First-principles data

Calculations on SnNi8 (I4/mmm, No. 139) with r2SCAN yield a theoretical density of 9.48 g/cm³, a decomposition energy (negative if stable) of 54 meV per atom, a crystal binding energy relative to isolated atoms of 4.50 eV per atom and a DOS at the Fermi level of 1.03 per eV per atom.
Calculations on Al2BaSi2 (Pnma, No. 62) with r2SCAN yield a theoretical density of 3.51 g/cm³, a decomposition energy (negative if stable) of -88 meV per atom, a crystal binding energy relative to isolated atoms of 4.08 eV per atom and a DOS at the Fermi level of 0.07 per eV per atom.